{"compound": "orthorhombic VRu6Ga5", "space_group": "Immm", "method": "r2SCAN", "position of the reflectivity dip [nm]": 720, "reflectance at the dip minimum [%]": 50}
{"compound": "tetragonal LiAc2Pt4Si3", "space_group": "P-4m2", "method": "r2SCAN", "position of the reflectivity dip [nm]": 420, "reflectance at the dip minimum [%]": 28}
{"compound": "orthorhombic Zn6GaAl5", "space_group": "Cmmm", "method": "r2SCAN", "position of the reflectivity dip [nm]": 650, "reflectance at the dip minimum [%]": 72}
{"compound": "monoclinic Zr2Pd3Pt4", "space_group": "C2/m", "method": "r2SCAN", "position of the reflectivity dip [nm]": 400, "reflectance at the dip minimum [%]": 50}
{"compound": "monoclinic TiTaSe4", "space_group": "P2/m", "method": "r²SCAN+rVV10", "position of the reflectivity dip [nm]": 460, "reflectance at the dip minimum [%]": 22}
{"compound": "SrPd2As2", "space_group": "I4/mmm", "method": "r2SCAN", "position of the reflectivity dip [nm]": 580, "reflectance at the dip minimum [%]": 41}
{"compound": "rhombohedral AgSn2Sb", "space_group": "R-3m", "method": "r²SCAN+rVV10", "position of the reflectivity dip [nm]": 620, "reflectance at the dip minimum [%]": 79}
{"compound": "full-Heusler Co2MnAl", "method": "r2SCAN", "position of the reflectivity dip [nm]": 700, "reflectance at the dip minimum [%]": 42}
{"compound": "orthorhombic YAsO", "space_group": "Imm2", "method": "r2SCAN", "position of the reflectivity dip [nm]": 420, "reflectance at the dip minimum [%]": 35}
{"compound": "monoclinic Y6PdAs2Se3", "space_group": "C2/m", "method": "r2SCAN", "position of the reflectivity dip [nm]": 600, "reflectance at the dip minimum [%]": 20}
{"compound": "orthorhombic NbZn5", "space_group": "Cmmm", "method": "r2SCAN", "position of the reflectivity dip [nm]": 420, "reflectance at the dip minimum [%]": 46}
{"compound": "Co8Zn", "space_group": "I4/mmm", "method": "r2SCAN", "position of the reflectivity dip [nm]": 430, "reflectance at the dip minimum [%]": 53}
{"compound": "orthorhombic LaMg2Ga6", "space_group": "Immm", "method": "r2SCAN", "position of the reflectivity dip [nm]": 470, "reflectance at the dip minimum [%]": 59}
{"compound": "orthorhombic Y2RhAu", "space_group": "Amm2", "method": "r2SCAN", "position of the reflectivity dip [nm]": 540, "reflectance at the dip minimum [%]": 50}
{"compound": "monoclinic Au2P2Se6", "space_group": "C2/m", "method": "r²SCAN+rVV10", "position of the reflectivity dip [nm]": 650, "reflectance at the dip minimum [%]": 26}
{"compound": "trigonal Ta2CSeS", "space_group": "P3m1", "method": "r²SCAN+rVV10", "position of the reflectivity dip [nm]": 520, "reflectance at the dip minimum [%]": 31}
{"compound": "rhombohedral CaPdCu2Ga4", "space_group": "R-3m", "method": "r2SCAN", "position of the reflectivity dip [nm]": 430, "reflectance at the dip minimum [%]": 43}
{"compound": "Sc2Ni5AlB2", "space_group": "P4/mbm", "method": "r2SCAN", "position of the reflectivity dip [nm]": 490, "reflectance at the dip minimum [%]": 38}
{"compound": "monoclinic Ba2InBiP", "space_group": "P2_1/m", "method": "r²SCAN+rVV10", "position of the reflectivity dip [nm]": 660, "reflectance at the dip minimum [%]": 32}
{"compound": "cubic HfNbZn4", "space_group": "F-43m", "method": "r2SCAN", "position of the reflectivity dip [nm]": 430, "reflectance at the dip minimum [%]": 44}
{"compound": "orthorhombic Ba2Pt2In", "space_group": "Immm", "method": "r2SCAN", "position of the reflectivity dip [nm]": 400, "reflectance at the dip minimum [%]": 39}
{"compound": "Ba2CuTe2F2", "space_group": "P-4m2", "method": "r²SCAN+rVV10", "position of the reflectivity dip [nm]": 510, "reflectance at the dip minimum [%]": 11}
{"compound": "cubic Ti2WAl", "space_group": "Fm-3m", "method": "r2SCAN", "position of the reflectivity dip [nm]": 400, "reflectance at the dip minimum [%]": 47}
{"compound": "monoclinic Sc3S4", "space_group": "C2/m", "method": "r2SCAN", "position of the reflectivity dip [nm]": 720, "reflectance at the dip minimum [%]": 9}
{"compound": "tetragonal ScMg4Ag5", "space_group": "P4/mmm", "method": "r2SCAN", "position of the reflectivity dip [nm]": 560, "reflectance at the dip minimum [%]": 62}
{"compound": "tetragonal Sc10Sn4N3", "space_group": "I4/mmm", "method": "r2SCAN", "position of the reflectivity dip [nm]": 420, "reflectance at the dip minimum [%]": 38}
{"compound": "monoclinic ScNb5Ru6", "space_group": "P2/m", "method": "r2SCAN", "position of the reflectivity dip [nm]": 630, "reflectance at the dip minimum [%]": 55}
{"compound": "Ti4CP2", "space_group": "Pbam", "method": "r2SCAN", "position of the reflectivity dip [nm]": 440, "reflectance at the dip minimum [%]": 39}
{"compound": "hexagonal V4AuZnC2", "space_group": "P-6m2", "method": "r2SCAN", "position of the reflectivity dip [nm]": 700, "reflectance at the dip minimum [%]": 54}
{"compound": "orthorhombic Ca3Pd3Cu2", "space_group": "Cmcm", "method": "r2SCAN", "position of the reflectivity dip [nm]": 400, "reflectance at the dip minimum [%]": 39}
{"compound": "tetragonal CaZnGa6", "space_group": "P4/mmm", "method": "r2SCAN", "position of the reflectivity dip [nm]": 670, "reflectance at the dip minimum [%]": 63}
{"compound": "tetragonal ZrRh2IrB", "space_group": "P4/mmm", "method": "r2SCAN", "position of the reflectivity dip [nm]": 630, "reflectance at the dip minimum [%]": 42}